DFT results

amorphous phase of InGaZnO4 (3 K/ps quench), O atom (neighbours Zn at 1.92 Å (which has 4 O), Zn at 1.96 Å (4 O), In at 2.27 Å (5 O), In at 2.27 Å (6 O); 2.49 Å from the defect) at an O vacancy (charge +2; the missing O was bonded to 2 In and 1 Zn; nearest metals In at 2.2 Å, Zn at 2.5 Å, Ga at 2.9 Å, In at 3.4 Å and Zn at 3.5 Å) / r²SCAN (remark: not checked against measurements; a learned potential made the glass; without the cell's charged background, about 0.2 eV higher per unit of positive charge; with the core hole its sign may differ) / initial-state O 1s binding-energy shift (relative to its element's mean in the defect-free film): 0.57 eV / initial-state O 1s binding-energy shift (relative to the same atom without the defect): 0.88 eV
amorphous In-Ga-Zn oxide (In:Ga:Zn = 3:1:2), O atom (bonded to 1 In, 1 Ga and 1 Zn; 3.53 Å from the defect) at interstitial H (charge +1; as a hydroxyl; nearest metals In at 2.5 Å, Zn at 2.5 Å, Zn at 2.5 Å, Ga at 2.7 Å and Ga at 3.0 Å) / r²SCAN (remark: not checked against measurements; a learned potential made the glass; without the cell's charged background, about 0.2 eV higher per unit of positive charge; with the core hole its sign may differ) / initial-state O 1s binding-energy shift (relative to its element's mean in the defect-free film): -0.18 eV / initial-state O 1s binding-energy shift (relative to the same atom without the defect): -0.03 eV
amorphous In-Ga-Zn-O (In:Ga:Zn = 1:3:2), O atom (neighbours Ga at 1.82 Å (which has 3 O), Ga at 1.87 Å (4 O), Ga at 1.98 Å (4 O); 2.84 Å from the defect) at an O vacancy holding one H (charge +1; as H on metal; the missing O was bonded to 2 Ga and 1 Zn; nearest metals Ga at 2.0 Å, Ga at 2.0 Å, Zn at 2.9 Å, Ga at 3.2 Å and Ga at 3.3 Å) / r²SCAN (remark: not checked against measurements; a learned potential made the glass; without the cell's charged background, about 0.2 eV higher per unit of positive charge; with the core hole its sign may differ) / initial-state O 1s binding-energy shift (relative to its element's mean in the defect-free film): 0.51 eV / initial-state O 1s binding-energy shift (relative to the same atom without the defect): 0.53 eV
amorphous In-Ga oxide (In:Ga = 1:1), O atom (bonded to 2 In and 1 Ga; to 2 In and 2 Ga without the defect; 1.82 Å from the defect) at an O vacancy holding one H (charge +1; as H on metal; the missing O was bonded to 2 In and 2 Ga; nearest metals In at 2.2 Å, Ga at 2.4 Å, Ga at 2.4 Å, In at 2.8 Å and Ga at 3.4 Å) / r²SCAN (remark: not checked against measurements; a learned potential made the glass; without the cell's charged background, about 0.2 eV higher per unit of positive charge; with the core hole its sign may differ) / initial-state O 1s binding-energy shift (relative to its element's mean in the defect-free film): 0.52 eV / initial-state O 1s binding-energy shift (relative to the same atom without the defect): -0.04 eV
amorphous In-Ga-Zn-O (In:Ga:Zn = 1:2:1), O atom (bonded to 1 Ga and 3 Zn; 3.48 Å from the defect) at interstitial H (charge +1; as a hydroxyl; nearest metals Zn at 2.3 Å, Ga at 2.5 Å, In at 2.7 Å, Zn at 2.8 Å and Ga at 3.0 Å) / r²SCAN (remark: not checked against measurements; a learned potential made the glass; includes a lasting rearrangement of the glass; without the cell's charged background, about 0.2 eV higher per unit of positive charge; with the core hole its sign may differ) / initial-state O 1s binding-energy shift (relative to its element's mean in the defect-free film): -0.17 eV / initial-state O 1s binding-energy shift (relative to the same atom without the defect): 0.10 eV
amorphous In-Ga-Zn-O (In:Ga:Zn = 2:1:3), O atom (neighbours Zn at 1.92 Å (which has 4 O), Zn at 1.94 Å (4 O), Ga at 1.95 Å (5 O), Zn at 2.05 Å (5 O); 2.42 Å from the defect) at interstitial H (charge -1; as H on metal; nearest metals Ga at 1.6 Å, Ga at 2.0 Å, Zn at 2.6 Å, Zn at 3.1 Å and In at 3.3 Å) / r²SCAN (remark: not checked against measurements; a learned potential made the glass; usually not the lowest form at this charge; without the cell's charged background, about 0.2 eV higher per unit of positive charge; with the core hole its sign may differ) / initial-state O 1s binding-energy shift (relative to its element's mean in the defect-free film): -0.29 eV / initial-state O 1s binding-energy shift (relative to the same atom without the defect): -0.72 eV
a-InGaO (In:Ga = 1:2), O atom (bonded to 1 In and 2 Ga; 2.81 Å from the defect) at an O vacancy holding two H (charge 0; as two H on metals; the missing O was bonded to 4 Ga; nearest metals Ga at 1.6 Å, Ga at 2.1 Å, Ga at 2.3 Å, Ga at 2.3 Å and Ga at 3.2 Å) / r²SCAN (remark: not checked against measurements; a learned potential made the glass; with the core hole its sign may differ) / initial-state O 1s binding-energy shift (relative to its element's mean in the defect-free film): -0.23 eV / initial-state O 1s binding-energy shift (relative to the same atom without the defect): -0.03 eV
amorphous In-Ga-Zn-O (In:Ga:Zn = 5:1:6), O atom (bonded to 2 In and 2 Zn; 3.75 Å from the defect) at an O vacancy holding one H (charge -1; as H on metal; the missing O was bonded to 2 In and 2 Zn; nearest metals In at 1.6 Å, In at 1.9 Å, In at 2.5 Å, Zn at 2.5 Å and Zn at 2.8 Å) / r²SCAN (remark: not checked against measurements; a learned potential made the glass; it may ionize in a larger cell; metals trap two of the electrons, and in HSE06 such forms are almost never as stable as charge +1; includes a lasting rearrangement of the glass; without the cell's charged background, about 0.2 eV higher per unit of positive charge; with the core hole its sign may differ) / initial-state O 1s binding-energy shift (relative to its element's mean in the defect-free film): -0.35 eV / initial-state O 1s binding-energy shift (relative to the same atom without the defect): -0.10 eV
a-Ga2O3, O atom (bonded to 3 Ga; 2.80 Å from the defect) at an O vacancy holding one H (charge -1; as H on metal; the missing O was bonded to 3 Ga; nearest metals Ga at 1.7 Å, Ga at 1.9 Å, Ga at 2.3 Å, Ga at 3.4 Å and Ga at 3.6 Å) / r²SCAN (remark: not checked against measurements; a learned potential made the glass; metals trap two of the electrons, and in HSE06 such forms are almost never as stable as charge +1; without the cell's charged background, about 0.2 eV higher per unit of positive charge; with the core hole its sign may differ) / initial-state O 1s binding-energy shift (relative to its element's mean in the defect-free film): 0.21 eV / initial-state O 1s binding-energy shift (relative to the same atom without the defect): 0.03 eV
amorphous In-Ga-Zn-O (In:Ga:Zn = 2:1:1), O atom (bonded to 3 In and 1 Ga; 3.92 Å from the defect) at interstitial H (charge -1; as H on metal; nearest metals Zn at 1.6 Å, Ga at 1.8 Å, In at 3.0 Å, In at 3.2 Å and Zn at 3.3 Å) / r²SCAN (remark: not checked against measurements; a learned potential made the glass; usually not the lowest form at this charge; without the cell's charged background, about 0.2 eV higher per unit of positive charge; with the core hole its sign may differ) / initial-state O 1s binding-energy shift (relative to its element's mean in the defect-free film): 0.03 eV / initial-state O 1s binding-energy shift (relative to the same atom without the defect): -0.38 eV
amorphous In-Zn oxide (In:Zn = 1:2), O atom (bonded to 1 In and 2 Zn; 3.73 Å from the defect) at interstitial H (charge -1; as a hydroxyl; nearest metals Zn at 2.4 Å, Zn at 2.5 Å, In at 2.6 Å, In at 2.6 Å and In at 2.8 Å) / r²SCAN (remark: not checked against measurements; a learned potential made the glass; it may ionize in a larger cell; metals trap two of the electrons, and in HSE06 such forms are almost never as stable as charge +1; includes a lasting rearrangement of the glass; without the cell's charged background, about 0.2 eV higher per unit of positive charge; with the core hole its sign may differ) / initial-state O 1s binding-energy shift (relative to its element's mean in the defect-free film): -0.04 eV / initial-state O 1s binding-energy shift (relative to the same atom without the defect): 0.04 eV
amorphous In-Ga-Zn-O (In:Ga:Zn = 4:1:1), O atom (bonded to 3 In; 3.75 Å from the defect) at an O vacancy (charge +2; the missing O was bonded to 2 In and 2 Zn; nearest metals In at 2.0 Å, Zn at 2.4 Å, In at 2.7 Å, Zn at 2.8 Å and In at 3.4 Å) / r²SCAN (remark: not checked against measurements; a learned potential made the glass; includes a lasting rearrangement of the glass; without the cell's charged background, about 0.2 eV higher per unit of positive charge; with the core hole its sign may differ) / initial-state O 1s binding-energy shift (relative to its element's mean in the defect-free film): 0.21 eV / initial-state O 1s binding-energy shift (relative to the same atom without the defect): -0.02 eV